## Rh3Co7 (space group Amm2)
HISS results
computed electronic band gap: 0.00 eV